First-principles data

compound; symmetry; case; theory; remark; result
Si32P4O74 supercell representing PSG with Si/P = 8; -; one N2 molecule, TS geometry, bottleneck site of one supercell, within a ring formed by 8 Si, 2 P and 10 O atoms, centred 2.22 Å from the closest atom of the undistorted network, shortest contact N···O = 2.73 Å; r2SCAN+rVV10; the glass is a bond-switching model; "harmonic wavenumber of the guest with the glass held still (highest mode) 2490 cm-1; harmonic wavenumber of the guest with the glass held still (2nd highest mode) 230 cm-1; harmonic wavenumber of the guest with the glass held still (3rd highest mode) 200 cm-1; harmonic wavenumber of the guest with the glass held still (4th highest mode) 180 cm-1; harmonic wavenumber of the guest with the glass held still (5th highest mode) 160 cm-1"
amorphous In-Ga-Zn oxide (In:Ga:Zn = 1:2:1); -; "H atom (of a hydroxyl; nearest O at 0.999 and 1.62 Å; its O has Ga at 1.89 Å (which has 4 O), Ga at 2.19 Å (5 O)) at an O vacancy holding two H (charge +2; as one H on metal and a hydroxyl; the missing O was bonded to 1 In, 2 Ga and 1 Zn; nearest metals Ga at 1.7 Å, Ga at 2.2 Å, In at 2.4 Å, Zn at 2.5 Å and Zn at 3.6 Å)"; DFT (r2SCAN); "such values missed their lab check, which had only other elements; a learned potential made the glass"; "quadrupole coupling C_Q of ²H 0.192 MHz; field-gradient asymmetry η 0.13"
c-silicon; -; Cr_Si, charge -1, spin 3/2, about C3v symmetry, nucleus: Si with 3 Si at 2.32 Å and 1 Cr at 2.43 Å, 2.43 Å from the atom with the most spin; r2SCAN on HSE06 geometries; the isotropic part lacks core polarization; "isotropic ²⁹Si hyperfine coupling a 36.2 MHz; axial ²⁹Si hyperfine coupling b (A∥ = a + 2b) -0.36 MHz"
SiMe3(OH) adsorbed on TiN(111), with a full layer of NH in the places of the next N; -; not dissociated, surface concentration 1.08E14 cm-2; r2SCAN+rVV10; an idealized termination; "deformation energy of the surface 0.06 eV; deformation energy of the adsorbate 0.01 eV; interaction energy of the deformed adsorbate and surface -0.72 eV; nonlocal dispersion term of the adsorption energy -0.35 eV"
am-InGaZnO4; -; "O atom (bonded to 2 In and 1 Ga; 2.93 Å from the defect) at an O vacancy (charge 0; the missing O was bonded to 1 In and 3 Ga; nearest metals Ga at 1.8 Å, Ga at 2.3 Å, Ga at 2.3 Å, In at 2.4 Å and Ga at 3.6 Å)"; HSE06 on r2SCAN geometries; "such values missed their lab check; a learned potential made the glass; it may ionize in a larger cell"; quadrupole coupling C_Q of ¹⁷O 6.09 MHz
gas-phase reaction SiCl2I2 → SiCl2I + I; -; -; optB88-vdW//PBE0-D3(BJ); -; reaction enthalpy at 298 K 266.7 kJ/mol
amorphous HfO2 with 6.7×10¹⁴ OH/cm²; -; "reaction HfCl4 → HfCl3* + Cl* at a full inhibitor layer of HCOOH (bound by HCOOH + OH* → CHO2* + H2O; 6.7 per nm²), surface cell area 1.19 nm², p = 10 Pa"; transition-state theory on r2SCAN+rVV10; "not checked against measurements; from a constrained structure, not a true saddle; one patch of a glass that a learned potential made; other bonds change too; with estimated vibrations"; log10 of the prefactor of the reaction from the adsorbed state in s⁻¹ (250 °C) 13.1
NaSnS2; #166; r²SCAN geometry; r2SCAN+SOC; the lattice has imaginary phonons at 295 K in one or more functionals; "product ρλ of resistivity and mean free path (constant mean free path, along a) 16.6 ×10⁻¹⁶ Ω m²; product ρλ of resistivity and mean free path (constant mean free path, along c) 40.2 ×10⁻¹⁶ Ω m²; product ρλ of resistivity and mean free path (constant mean free path, from the conductivity's mean over directions) 20.6 ×10⁻¹⁶ Ω m²"
Σ21 (4-21)[11-2] symmetric tilt grain boundary in CsCl-type RhAl; -; -; DFT-PBEsol; not checked against measurements; grain boundary energy 1.650 J/m²
gas-phase dissociative electron attachment e⁻ + MoOCl(OEt) → MoOCl⁻ + OEt; -; -; ωB97M-V//ωB97X-D3(BJ); "not checked against measurements; a ground state's spin is unsure; a structure keeps a stray imaginary mode"; thermochemical threshold energy at 0 K 2.54 eV
aluminum on the Ni sublattice at the Σ3 (111)[1-10] symmetric tilt grain boundary in NiAl with the CsCl structure; -; boundary loaded with 7.04 solute atoms per nm²; r2SCAN + Landauer transport; "this method missed its lab check on pure metals' clean boundaries; may not be converged"; "specific resistance added to the clean boundary's 0.744 fΩ m²; specific resistance 1.44 fΩ m²; mean electron reflection probability 60.9 %; Landauer conductance per area 0.4219 ×10¹⁵ S/m²"
sinoite (disilicon dinitride oxide); -; N_O–H_i complex, charge +1, spin 1/2, about Cs symmetry, nucleus: Si with 4 N at 1.70 to 1.78 Å, 1.78 Å from the atom with the most spin, mean of 2 alike; r2SCAN on HSE06 geometries; -; net spin on the atom (in its Voronoi cell) -0.014 electrons
surface reaction CH3C(O)O_ads → CH2C(O)O_ads + H_ads on single-crystal Co(0001); -; -; harmonic transition-state theory on optB88-vdW//rev-vdW-DF2; the same calculation in rev-vdW-DF2 missed its lab check on barriers; "log10 of the forward rate constant in s⁻¹ (200 °C) -0.7; log10 of the forward rate constant in s⁻¹ (300 °C) 1.5; log10 of the forward rate constant in s⁻¹ (400 °C) 3.0; log10 of the backward rate constant in s⁻¹ (300 °C, per site at unit coverages) 6.9"
the gas-phase silylation GaF3 + SiH2Cl2 → Ga(SiHCl2)F2 + HF; -; -; ωB97X-D3(BJ); -; "reaction entropy at 298 K and 1 bar -4.1 J/(mol K); zero-point contribution to the reaction enthalpy -0.9 kJ/mol"
Al(C2H5)Cl2* → Al(C2H5)Cl* + Cl* on the Al-terminated Al3Ta(110) surface; -; -; r2SCAN+rVV10//rev-vdW-DF2; the same calculation in rev-vdW-DF2 missed its lab check; "activation barrier from the adsorbed reactant 0.57 eV; energy of the transition state relative to the gas-phase reactant -1.63 eV"
a-Si3N4 with an areal density of 4.3 per nm² for NH2 and 4.3 per nm² for NH; -; "reaction [C5H7O2]* + MoCl5 → Cl* + [C5H7O2]MoCl4 at a full inhibitor layer of acetylacetone (enol) (bound by Hacac + NH2* → C5H7O2* + NH3; 3.4 per nm²), less one molecule per cell,, surface cell area 1.16 nm², p = 10 Pa"; transition-state theory on rev-vdW-DF2//r2SCAN+rVV10; "not checked against measurements; its edge-sharing tetrahedra may be unusually reactive; one patch of a glass that a learned potential made; the slab has a lower form; with estimated vibrations"; "log10 of the net rate per site in s⁻¹, ignoring competing reactions (250 °C) -19.9; log10 of the net rate per site in s⁻¹, ignoring competing reactions (400 °C) -16.0; log10 of the net rate per site in s⁻¹, ignoring competing reactions (550 °C) -13.4"
gas-phase dissociative ionization e⁻ + GaCl(OiPr) → GaCl + OiPr⁺ (rearranged) + 2 e⁻; -; -; ωB97M-V//ωB97X-D3(BJ); not checked against measurements; thermochemical threshold energy at 0 K 7.01 eV
isolated slab of 8 cation layers cleaved from bulk Fm-3m fluorite CeO2 parallel to (110); -; adsorbate density 2 H2O/42 Å² on each face; one-shot HSE06 on r2SCAN+rVV10 orbitals and geometries; not checked against measurements; energy relative to the bulk cubic (fluorite, Fm-3m) phase and free H2O at 0 K 121.9 meV per cation
Cl-covered Pt(110) at a coverage of 13.8 Cl atoms/nm², starting from the clean surface; -; in-plane supercell area: 0.87 nm2; r2SCAN+rVV10; "a rebuilt layer, which a real surface needn't reach; its electronic state is in doubt; r2SCAN+rVV10's magnetism here may be an artefact; this method missed its lab check on level shifts"; "work function 7.41 eV; change in work function from the unmodified surface 2.07 eV"
SiI2 adsorbed on the Co/Si termination of CoSi(100); -; -; r2SCAN+rVV10//rev-vdW-DF2; "the same calculation in rev-vdW-DF2 missed its lab check; some starts fell apart, so it may be short-lived; the slab's lower magnetic state isn't used"; "adsorption energy (negative if bound) -4.02 eV; formation energy (against HI(g), SiH4(g) and H2(g)) -3.83 eV"
gaseous GaMe3(NH3); -; name: amminetrimethylgallium; ωB97X-D3(BJ); -; "Hirshfeld charge on the Ga atom 0.40 e; Hirshfeld charge on each methyl ligand -0.22 e; Hirshfeld charge on the ammine ligand 0.28 e"
MgCl2 (bulk); R-3m; etch reaction MgCl2(s) + HBr(g) → MgClBr(g) + HCl(g); ωB97M-V//r2SCAN+rVV10; only r2SCAN+rVV10 has a lab check's verdict; overall reaction energy per atom removed 2.61 eV
Sn_Ni in NiSi2(111) (Si-terminated, site depth 3.8 Å); -; -; BEEF-vdW on rescaled rev-vdW-DF2 geometries; "the same calculation in rev-vdW-DF2 missed its lab check on pure metals; metastable, as a structure with a displaced host atom lies over 1 eV lower"; substitution energy (Sn taken from solid α-Sn, Ni returned to ferromagnetic solid Ni) 4.92 eV
gas-phase dissociative electron attachment e⁻ + AlMe3(C2H4) → AlMe3⁻ + C2H4; -; -; ωB97M-V//ωB97X-D3(BJ); not checked against measurements; thermochemical threshold energy at 0 K 0.50 eV
zinc-blende GaP; F-43m; W on Ga's site, net spin 1 μB at charge 0 and 0 μB at charge -1; DFT (r2SCAN); -; "mass-weighted displacement ΔQ between the charge states (0/-1) 0.89 amu^½ Å; largest displacement of an atom between the charge states (0/-1) 0.03 Å"
aqueous cleavage of the Si-Si bond of Si(OSiH3)(SiH3)(OH)-SiH3 (a cluster model of silicon with oxygen) by F⁻; -; 3 additional explicit water molecules, 1 M etchant, associative mechanism; PBE0-D3(BJ)/SMD//B3LYP-D4; "this method missed its lab check; the change with temperature is unreliable"; log10 of the Eyring rate per bond in s⁻¹ (80 °C, 1 mol/L of etchant) 3.4
tetragonal (P42/nmc) HfO2 with Al on 18.8% of the cation sites and compensating vacancies on 4.69% of the O sites; -; stress-free, one quasi-random Hf26Al6O61 cell; r2SCAN+rVV10; the tetragonal cell is distorted, and is tetragonal only on average; "effective coordination number of Al 4.6; mean bond length of Al 1.849 Å; effective coordination number of Hf 6.5; mean bond length of Hf 2.121 Å; effective coordination number of O 3.1; mean bond length of O 2.058 Å"
pseudomorphic Ti on bare MgO(100); -; 2 monolayers; r2SCAN+rVV10; -; "work function 3.92 eV; shortest distance from the first layer to substrate O 2.20 Å; magnitude of the top layer's Hirshfeld spin moment per atom 0.57 μB; top layer's d-band centre relative to the Fermi level 0.78 eV"
a parallel bilayer of MoSe2 in AbA BcB stacking; -; under a vertical pressure of 4 GPa, sites lettered from the bottom, anions in capitals; HSE06-D3(BJ) on r2SCAN+rVV10 geometries; not checked against measurements; electrostatic potential step (vacuum above minus below) -94.1 mV
amorphous In-Ga-Zn oxide (In:Ga:Zn = 4:2:3); -; Ga atom (bonded to 5 O at 1.84 to 2.32 Å), defect-free, quenched sample 1; LAK on r2SCAN geometries; "such values missed their lab check; a learned potential made the glass"; quadrupole coupling C_Q of ⁷¹Ga -18.3 MHz
hydrogen-assisted abstraction MoF6* + H* → MoF5* + HF* on Mo(110) precovered with 10.7 H per nm²; -; periodic surface cell of 1.12 square nanometres; optB88-vdW//rev-vdW-DF2; "the same calculation in rev-vdW-DF2 missed its lab check on clean surfaces' barriers; a bond is so stretched that an adsorbate may be little more than its pieces; an adsorbed state may be short-lived; a ligand has nearly left the adsorbed molecule"; activation barrier from the separately adsorbed reactants 1.34 eV
molybdenum disilicide; #139; free-standing (101) slab, 0.59 nm thick,, conduction along [010] at 300 K, partitioned by atomic-sphere projection weights, slab of 6 atomic layers cleaved to leave Si 0.99 Å above the underlying Mo plane on each face, ordered array of 7.4 O adatoms per nm² on the upper face; DFT (r2SCAN); -; "share of the ballistic conductance (on the adsorbed O) 8.0 %; share of the ballistic conductance (layer 1 from the top, Si) 5.2 %; share of the ballistic conductance (layer 2 from the top, Mo) 41.4 %; share of the ballistic conductance (layer 3 from the top, Si) 2.2 %; share of the ballistic conductance (layer 4 from the top, Si) 2.8 %; share of the ballistic conductance (layer 5 from the top, Mo) 36.2 %"